Simulation summary

When the reaction [C3H7O]* + Hf(NMe2)4 → NMe2* + [C3H7O]Hf(NMe2)3 (Hf(NMe2)4 = tetrakis(dimethylamido)hafnium) at a full inhibitor layer of isopropanol (bound by iPrOH → C3H7O* + ½ H2; 4.0 per nm²) on clean tungsten (110) surface (10 Pa gas pressure, 1.48 nm² cell) is calculated with transition-state theory on r²SCAN+rVV10 (remark: not checked against measurements; a structure isn't fully relaxed; from a constrained structure, not a true saddle; includes a rearrangement of the surface; the top may be a constrained point on the way into the layer; with estimated vibrations), the log10 of the frequency factor for reaction of the adsorbed molecule in s⁻¹ at 250 °C is 8.5 and the common logarithm of the forward reaction rate coefficient (per second, from the adsorbed state) at 250 °C is -14.5.

We ran transition-state theory on r²SCAN+rVV10 on the reaction O-H* + MoO2Cl2 → O-MoO2Cl* + HCl at a full inhibitor layer of ethanol (bound by EtOH + OH* → C2H5O* + H2O; 5.4 per nm²), less one molecule per cell, on amorphous Al2O3 with 7.2×10¹⁴ OH/cm² (10 Pa gas pressure, 1.11 nm² cell) (remark: not checked against measurements; one patch of a glass that a learned potential made; the slab has a lower form; with estimated vibrations) and found that its log10 of the frequency factor for reaction of the adsorbed molecule in s⁻¹ at 400 °C is 13.2 and its common logarithm of the forward reaction rate coefficient (per second, from the adsorbed state) at 400 °C is 9.1.

We ran transition-state theory on r²SCAN+rVV10 on the reaction Ru(chd)(CO)3 → Ru(chd)(CO)2* + CO* (Ru(chd)(CO)3 = tricarbonyl(1,3-cyclohexadiene)ruthenium) at a full inhibitor layer of butanal (bound by butanal → C4H7O* + ½ H2; 5.6 per nm²), less one molecule per cell, on clean TiN(100) (10 Pa gas pressure, 1.78 nm² cell) (remark: not checked against measurements; its electronic state is in doubt; with estimated vibrations) and found that its log10 of the frequency factor for reaction of the adsorbed molecule in s⁻¹ at 250 °C is 11.3 and its common logarithm of the forward reaction rate coefficient (per second, from the adsorbed state) at 250 °C is -5.0.

We ran transition-state theory on r²SCAN+rVV10 on the reaction [C2H3O2]* + Ru(C6H6)(chd) → [C2H3O2]Ru(C6H6)* + chd (Ru(C6H6)(chd) = (benzene)(1,3-cyclohexadiene)ruthenium) at a full inhibitor layer of acetic acid (bound by AcOH + NH2* → C2H3O2* + NH3; 4.3 per nm²), less one molecule per cell, on amorphous Si3N4 with 4.3 NH2 and 4.3 NH per nm² (1.16 nm² cell, gas at 10 Pa) (remark: not checked against measurements; from a constrained structure, not a true saddle; its edge-sharing tetrahedra may be unusually reactive; one patch of a glass that a learned potential made; the slab has a lower form; the true top may be higher; with estimated vibrations) and found that its log10 of the frequency factor for reaction of the adsorbed molecule in s⁻¹ at 250 °C is 13.3 and its common logarithm of the forward reaction rate coefficient (per second, from the adsorbed state) at 250 °C is -15.2.

We ran transition-state theory on r²SCAN+rVV10 on the reaction [C2H3O2]* + Hf(NO3)4 → NO3* + [C2H3O2]Hf(NO3)3* at a full inhibitor layer of acetic acid (bound by AcOH → C2H3O2* + ½ H2; 6.7 per nm²), less one molecule per cell, on bare Cu(111) (1.48 nm² cell, gas at 10 Pa) (remark: not checked against measurements; from a constrained structure, not a true saddle; the top may be a constrained point on the way into the layer; with estimated vibrations) and found that its log10 of the frequency factor for reaction of the adsorbed molecule in s⁻¹ at 250 °C is 13.0 and its common logarithm of the forward reaction rate coefficient (per second, from the adsorbed state) at 250 °C is 10.6.

We ran transition-state theory on r²SCAN+rVV10 on the reaction MoO2Cl2 → MoO2Cl2* (between the inhibitors) at a full inhibitor layer of 1-hexyne (bound by BuCCH → C6H9* + ½ H2; 5.9 per nm²), less one molecule per cell, on bare Mo(110) (1.54 nm² cell, gas at 10 Pa) (remark: not checked against measurements; from a constrained structure, not a true saddle; the top may be a constrained point on the way into the layer; with estimated vibrations) and found that its log10 of the frequency factor for reaction of the adsorbed molecule in s⁻¹ at 400 °C is 12.2 and its common logarithm of the forward reaction rate coefficient (per second, from the adsorbed state) at 400 °C is 7.7.

When the reaction O-H* + Hf(MeCp)2Me(OMe) → O-Hf(MeCp)2Me* + MeOH (Hf(MeCp)2Me(OMe) = methoxo(methyl)bis(methylcyclopentadienyl)hafnium) on amorphous Ta2O5 with 4.7×10¹⁴ OH/cm² (10 Pa gas pressure, 1.27 nm² cell) is calculated with transition-state theory on r²SCAN+rVV10 (remark: this method missed its lab check on sticking probabilities; one patch of a glass that a learned potential made; the adsorbed molecule has a nearly broken bond; the slab has a lower form; with estimated vibrations), the log10 of the frequency factor for reaction of the adsorbed molecule in s⁻¹ at 250 °C is 13.7 and the common logarithm of the forward reaction rate coefficient (per second, from the adsorbed state) at 250 °C is 6.7.

We ran transition-state theory on r²SCAN+rVV10 on the reaction SiH4 → SiH3* + H* on dried non-crystalline SiO2 featuring exposed, strained Si sites and free OH groups at an areal density of 1.4 nm⁻² (10 Pa gas pressure, 1.45 nm² cell) (remark: this method missed its lab check on sticking probabilities; one patch of a glass that a learned potential made; the slab has a lower form; with estimated vibrations) and found that its log10 of the frequency factor for reaction of the adsorbed molecule in s⁻¹ at 250 °C is 11.0 and its common logarithm of the forward reaction rate coefficient (per second, from the adsorbed state) at 250 °C is 7.5.

When the reaction Ru(tmm)(CO)3 → Ru(tmm)(CO)2* + CO (Ru(tmm)(CO)3 = tricarbonyl(trimethylenemethane)ruthenium) on (2×1)-reconstructed Si0.5Ge0.5(100) with each dimer atom capped by one H (10 Pa gas pressure, 1.22 nm² cell) is calculated with transition-state theory on r²SCAN+rVV10 (remark: this method missed its lab check on sticking probabilities; one random arrangement of the alloy; with estimated vibrations), the log10 of the frequency factor for reaction of the adsorbed molecule in s⁻¹ at 250 °C is 12.2 and the common logarithm of the forward reaction rate coefficient (per second, from the adsorbed state) at 250 °C is -5.8.

We ran transition-state theory on r²SCAN+rVV10 on the reaction Hf(NMe2)4 → Hf(NMe2)3* + NMe2* (Hf(NMe2)4 = tetrakis(dimethylamido)hafnium) at a full inhibitor layer of pivalic acid (bound by tBuCOOH → C5H9O2* + ½ H2; 3.8 per nm²), less one molecule per cell, on bare Ru(0001) (1.57 nm² cell, gas at 10 Pa) (remark: not checked against measurements; from a constrained structure, not a true saddle; the inhibitors move aside, over an unknown barrier; with estimated vibrations) and found that its log10 of the frequency factor for reaction of the adsorbed molecule in s⁻¹ at 250 °C is 8.6 and its common logarithm of the forward reaction rate coefficient (per second, from the adsorbed state) at 250 °C is -23.0.

When the reaction Ru(tmm)(CO)3 → RuC7H6O3* (in which the surface's Si-N bond parts; Ru(tmm)(CO)3 = tricarbonyl(trimethylenemethane)ruthenium) on amorphous Si2N2O with 1.7 NH2, 3.4 OH and 3.4 NH per nm² (1.18 nm² cell, gas at 10 Pa) is calculated with transition-state theory on r²SCAN+rVV10 (remark: this method missed its lab check on sticking probabilities; its edge-sharing tetrahedra may be unusually reactive; one patch of a glass that a learned potential made; the slab has a lower form; with estimated vibrations), the log10 of the frequency factor for reaction of the adsorbed molecule in s⁻¹ at 250 °C is 12.5 and the common logarithm of the forward reaction rate coefficient (per second, from the adsorbed state) at 250 °C is -8.1.

When the reaction [C2H2N3]* + Hf(NMe2)4 → NMe2* + [C2H2N3]Hf(NMe2)3* (Hf(NMe2)4 = tetrakis(dimethylamido)hafnium) at a full inhibitor layer of 1,2,4-triazole (bound by triazole + OH* → C2H2N3* + H2O; 4.2 per nm²), less one molecule per cell, on amorphous HfO2 with 6.7 OH per nm² (1.19 nm² cell, gas at 10 Pa) is calculated with transition-state theory on r²SCAN+rVV10 (remark: not checked against measurements; from a constrained structure, not a true saddle; one patch of a glass that a learned potential made; with estimated vibrations), the log10 of the frequency factor for reaction of the adsorbed molecule in s⁻¹ at 250 °C is 13.1 and the common logarithm of the forward reaction rate coefficient (per second, from the adsorbed state) at 250 °C is 1.6.